r²SCAN+rVV10 predicts that C3H6N8O3 in P21/c, #14 has a per-atom electron population of the occupied N(2p) states of 3.2 and a centre of gravity of the occupied N 2p states with respect to the top of the valence band of -5.17 eV. r2SCAN predicts that YMg2Zn10 in Fmmm has a per-atom electron population of the occupied Y(4d) states of 3.1, an occupied Y 4d band center relative to the Fermi level of -1.89 eV, a per-atom electron population of the occupied Zn(3d) states of 10 and an occupied Zn 3d band center relative to the Fermi level of -7.63 eV. r²SCAN+rVV10 predicts that V2MoS6 in C2/m has a per-atom electron population of the occupied V(3d) states of 3.8, an occupied V 3d band center relative to the Fermi level of -2.81 eV, a per-atom electron population of the occupied Mo(4d) states of 5.2, an occupied Mo 4d band center relative to the Fermi level of -3.38 eV, a per-atom electron population of the occupied S(3p) states of 4.4 and an occupied S 3p band center relative to the Fermi level of -3.47 eV. r²SCAN+rVV10 predicts that InSb2S4Cl in C2/m, #12 has a per-atom electron population of the occupied S(3p) states of 4.6, a centre of gravity of the occupied S 3p states with respect to the top of the valence band of -2.46 eV, a per-atom electron population of the occupied Cl(3p) states of 5.5 and a centre of gravity of the occupied Cl 3p states with respect to the top of the valence band of -2.86 eV. r²SCAN+U gives Na-ordered P2-NaCo2O4 in Pmmn a per-atom electron population of the occupied Co(3d) states of 7.0, a centre of gravity of the occupied Co 3d states with respect to the top of the valence band of -2.84 eV, a per-atom electron population of the occupied O(2p) states of 4.9 and a centre of gravity of the occupied O 2p states with respect to the top of the valence band of -3.22 eV. r2SCAN predicts that Cr4ZnC2P in P-6m2, #187 has a per-atom electron population of the occupied P(3p) states of 3.6 and an occupied P 3p band center relative to the Fermi level of -4.21 eV. r2SCAN gives Ca3Cu9Al2 in Immm, #71 a per-atom electron population of the occupied Cu(3d) states of 9.8, an occupied Cu 3d band center relative to the Fermi level of -3.20 eV, a per-atom electron population of the occupied Al(3p) states of 3.0 and an occupied Al 3p band center relative to the Fermi level of -3.01 eV. r2SCAN gives YCo2RhB2 in Cmmm, #65 a per-atom electron population of the occupied B(2p) states of 2.6 and an occupied B 2p band center relative to the Fermi level of -4.10 eV. r2SCAN predicts that LaAl8 in I4/mmm, #139 has a per-atom electron population of the occupied La(5d) states of 2.8, an occupied La 5d band center relative to the Fermi level of -2.49 eV, a per-atom electron population of the occupied La(4f) states of 0.2, an occupied La 4f band center relative to the Fermi level of -1.13 eV, a per-atom electron population of the occupied Al(3p) states of 2.0 and an occupied Al 3p band center relative to the Fermi level of -4.05 eV. r2SCAN predicts that Li4Np3VSe8 in R-3m, #166 has a per-atom electron population of the occupied Np(6d) states of 2.1, a per-atom electron population of the occupied Np(5f) states of 4.1, an occupied Np 5f band center relative to the Fermi level of -0.85 eV, a per-atom electron population of the occupied V(3d) states of 3.7, an occupied V 3d band center relative to the Fermi level of -1.03 eV and a per-atom electron population of the occupied Se(4p) states of 4.7. r²SCAN+U gives Bi2NiOsO8 in P-1, #2 a per-atom electron population of the occupied Bi(6s) states of 1.7, an occupied Bi 6s band center relative to the Fermi level of -8.56 eV, a per-atom electron population of the occupied Bi(6p) states of 1.2, an occupied Bi 6p band center relative to the Fermi level of -4.22 eV, a per-atom electron population of the occupied Ni(3d) states of 8.1 and an occupied Ni 3d band center relative to the Fermi level of -3.26 eV. r2SCAN predicts that CeFeSb2 in C2/m has a per-atom electron population of the occupied Ce(5d) states of 2.3, an occupied Ce 5d band center relative to the Fermi level of -2.60 eV, a per-atom electron population of the occupied Ce(4f) states of 1.2, an occupied Ce 4f band center relative to the Fermi level of -0.34 eV, a per-atom electron population of the occupied Fe(3d) states of 6.7 and an occupied Fe 3d band center relative to the Fermi level of -2.83 eV. r2SCAN gives Rb2Pb2Si2O7 in P-3m1, #164 a per-atom electron population of the occupied Si(3p) states of 0.9, a centre of gravity of the occupied Si 3p states with respect to the top of the valence band of -3.75 eV, a per-atom electron population of the occupied O(2p) states of 5.1 and a centre of gravity of the occupied O 2p states with respect to the top of the valence band of -2.07 eV. r2SCAN gives La3Pt2In3 in P-62m, #189 a per-atom electron population of the occupied In(5s) states of 1.2, an occupied In 5s band center relative to the Fermi level of -5.27 eV, a per-atom electron population of the occupied In(5p) states of 2.0 and an occupied In 5p band center relative to the Fermi level of -1.97 eV. r2SCAN gives RbNbV2O8 in Pnma, #62 a per-atom electron population of the occupied O(2p) states of 4.8 and a centre of gravity of the occupied O 2p states with respect to the top of the valence band of -1.92 eV. r2SCAN predicts that Ce6O5N in C2/m, #12 has a per-atom electron population of the occupied N(2p) states of 3.8 and an occupied N 2p band center relative to the Fermi level of -3.43 eV.